DFT results

At the revPBE+D3(BJ) level, ordered InP0.5Sb0.5 (R3m) shows a stiffness matrix element C33 of 97.83 GPa and a stiffness matrix element C44 of 20.02 GPa.